Calculated properties

formula  symmetry  case  functional  remark  segregation energy from the bulk (charge state +2) to the dislocation core (charge state 0), Fermi level at mid-gap, sign chosen so that positive means attraction [eV]  binding energy to the dislocation in charge state +2 (positive = attractive) [eV]  binding energy to the dislocation in charge state +1 (positive = attractive) [eV]  binding energy to the dislocation in charge state 0 (positive = attractive) [eV]
silicon carbide  P63mc  sulfur on the carbon sublattice at a threading edge dislocation with b = 1/3⟨11-20⟩, 4H form, slip vector 1/3⟨11-20⟩ on (1-100), line sense along [0001], best core structure found by energy, defect repeat distance along the line 10.1 Å  HSE06 on r2SCAN geometries  the same calculation in r2SCAN missed its lab check in Si; may not be converged with the cell's size; a better reconstructed core would probably bind less  4.24  3.26  5.00  6.47